compound & space group & theory & result \\
\hline
MoRuRhPt & Pmmm & r2SCAN meta-GGA & closest Mo–Ru contact distance 2.69 Å; closest Rh–Pt contact distance 2.69 Å \\
Sc5NbZn4 & P4/mmm & r2SCAN meta-GGA & closest Sc–Zn contact distance 2.87 Å; closest Sc–Nb contact distance 3.06 Å \\
YMg4Zn2 & Cmmm & r2SCAN meta-GGA & dNN(Zn–Zn) 2.41 Å; closest Mg–Zn contact distance 2.74 Å; closest Y–Zn contact distance 3.20 Å \\
Tl3Ce3TiS8 & R-3m & r2SCAN+rVV10 & closest Ti–S contact distance 2.50 Å; closest Ce–S contact distance 2.81 Å; closest Tl–S contact distance 3.17 Å \\